DFT results

1. TaCo2 (Fd-3m): HSE06 average DOS within approximately ±0.4 eV of the Fermi level 0.805 states/eV per atom, spin polarization P close to the Fermi level 11.18 %, largest atomic spin magnetic moment 1.534 μ_B